First-principles data

crystal & symmetry & system & functional & remark & result \\
\hline
Zr-Ru-In compound Zr3Ru2In2 & No. 139 & no spin & DFT (r2SCAN) & - & calculated energy band gap 0.0 eV \\
Cd2Al6Te11 (cadmium aluminum telluride) & No. 5 & - & r²SCAN+rVV10 & - & shear modulus 18 GPa; elastic modulus 46 GPa \\
tolbachite (CuCl2) & C2/m & - & HSE06+D3 & - & calculated energy band gap 2.9 eV \\
Ni7PdGa16S32 & C2/m & - & hybrid DFT (HSE06) & - & calculated energy band gap 1.7 eV \\
In3AlSb2As2 & No. 6 & - & r²SCAN+rVV10 & - & calculated energy band gap 0.2 eV \\
BaZnSiO4 & P63 & Co on Zn's site & the study of a defect (r²SCAN, against HSE06's band edges) & - & energy of formation of the defect with the Fermi energy at the gap centre, in the growth limit that favours it 0.29 eV \\
Sr8Co15MoO32 (strontium cobalt molybdenum oxide) & No. 6 & - & r²SCAN+U & the magnetic order is undecided & largest site-resolved magnetic moment 2.88 μ_B; spontaneous magnetization 0.00 T \\
Cs2SrMgF6 (cesium strontium magnesium fluoride) & No. 221 & (100) facet & r²SCAN+rVV10 & - & γ_surf 0.4 J/m2 \\